Computed values

When the band of the Hf-Cl stretch of Cl bonded to Hf (the lower in wavenumber of 2 such; one mode per cell) at the reacting site after the step Si-O-H* + HfCl4 → Si-O-HfCl3* + HCl (earlier: SiCl4 binds at O-H and loses Cl as HCl, then H2O replaces the grafted group's Cl with OH, releasing HCl (three times)) on low-cristobalite SiO2(101) (single-silanol coverage: 4.9 nm⁻²) (in-plane cell area of 1.6 nm²) is calculated with r2SCAN+rVV10 (remark: the product may have lower forms), the average length of the bonds undergoing the stretching vibration is 2.395 Å and the bond-projected interatomic force constant in Cartesian coordinates is 10.4 eV/Å².